DFT results

When an O interstitial defect (O_i) in beta-Si3N4 (charge +1, spin 1/2, about C1 symmetry, nucleus: N with 1 O at 1.30 Å and 2 Si at 1.80 Å, with the most spin) is calculated with DD-PBE0 on HSE06 geometries, the ¹⁴N Fermi contact hyperfine constant is 27.9 MHz, the ¹⁴N dipolar HFCC A_dip (A∥ = A_iso + 2A_dip) is 33.0 MHz, the ¹⁴N quadrupole coupling constant e²qQ/h is 4.36 MHz and the spin density integrated over the atom's Voronoi cell is 0.581 electrons.
We ran r2SCAN on HSE06 geometries on a pair made of a Ga monovacancy and Sn incorporated on the Ga sublattice (VGa–SnGa) in GaN (charge -1, spin 1/2, about C1 symmetry, nucleus: N with 3 Ga at 1.92 to 1.93 Å, with the most spin) (remark: in a test radical the isotropic part was over 25% off the all-electron value) and found that its ¹⁴N Fermi contact hyperfine constant is 61.2 MHz and its ¹⁴N dipolar HFCC A_dip (A∥ = A_iso + 2A_dip) is 37.1 MHz.
We ran r2SCAN on HSE06 geometries on a N-on-Al antisite defect (NAl) in AlN (charge -3, spin 1/2, about C1 symmetry, nucleus: N with 1 N at 1.34 Å and 2 Al at 1.79 to 1.97 Å, part of the defect and with the most spin) (remark: in a test radical the isotropic part was over 25% off the all-electron value) and found that its ¹⁴N Fermi contact hyperfine constant is 34.2 MHz and its ¹⁴N dipolar HFCC A_dip (A∥ = A_iso + 2A_dip) is 23.6 MHz.